| Formula | Space group | experiment | Method | Result |
|---|---|---|---|---|
| CaF2 | P4/mmm, tetragonal | CaF2 (Fm-3m): band gap 12.2 eV | an optimally tuned hybrid | calculated energy band gap 10.8 eV |
| NbNiB | Pnma | - | DFT-r2SCAN | calculated energy band gap 0.0 eV |
| Ga2Ge | Cmcm, orthorhombic | - | DFT-r2SCAN | atomic volume 20 Å^3/atom |
| InB | Immm | - | DFT-r2SCAN | formation enthalpy 0.3 eV atom⁻¹ |